Simulation summary

formula  space group  functional  remark  magnetic moment per atom [μB/atom]
EuRhO3  Pnma  DFT (PBE)  -  1.20
NpAsTe  P4/nmm  DFT (PBE)  -  0.00
Li$_{4}$Sc$_{2}$MgB$_{2}$  P-6m2  r2SCAN meta-GGA  -  0.06
Tl$_{3}$ScF$_{6}$  Fm-3m  r2SCAN meta-GGA  -  0.00
Na$_{2}$HgBi  P4/mmm  r2SCAN meta-GGA  -  0.00
K$_{2}$ZnPdF$_{6}$  Fm-3m  r2SCAN meta-GGA  -  0.00
GeF$_{2}$  Pnma  r2SCAN+rVV10  -  0.00
Na$_{2}$DyInSe$_{4}$  R-3m  r2SCAN+rVV10  4f moments left out  0.00
K$_{4}$Nb$_{2}$S$_{11}$  C2  r2SCAN+rVV10  -  0.00
HoAu$_{7}$  Fm-3m  vdW-DF3-opt2  4f moments left out  0.00
KPt$_{4}$BeAs$_{2}$  P4/mmm  r2SCAN meta-GGA  -  0.00
Li₃GdBr₆  No. 12  DFT (PBE)  -  0.70
Na5LiSbP  P-6m2  r2SCAN meta-GGA  -  0.00